DFT results

When La2Ga2Sn in P4/mbm is calculated with r²SCAN, the ε_2 at 0.5 eV excluding the intraband (Drude) term is 56, the ε_2 at 0.75 eV excluding the intraband (Drude) term is 45, the ε_2 at 1 eV excluding the intraband (Drude) term is 50, the ε_2 at 1.25 eV excluding the intraband (Drude) term is 36, the ε_2 at 1.5 eV excluding the intraband (Drude) term is 28 and the ε_2 at 2 eV excluding the intraband (Drude) term is 26.
We ran r²SCAN on Mg3Ni4Ga2 in C2/m and found that its ε_2 at 3 eV excluding the intraband (Drude) term is 10 and its ε_2 at 5 eV excluding the intraband (Drude) term is 5.8.
We ran r²SCAN on YPtZn in P-62m and found that its ε_2 at 0.5 eV excluding the intraband (Drude) term is 92, its ε_2 at 0.75 eV excluding the intraband (Drude) term is 67, its ε_2 at 1 eV excluding the intraband (Drude) term is 35, its ε_2 at 1.25 eV excluding the intraband (Drude) term is 22, its ε_2 at 1.5 eV excluding the intraband (Drude) term is 20 and its ε_2 at 2 eV excluding the intraband (Drude) term is 14.
We ran r²SCAN on Mg2AgAu3 in P4/mmm and found that its ε_2 at 3 eV excluding the intraband (Drude) term is 3.1 and its ε_2 at 5 eV excluding the intraband (Drude) term is 3.3.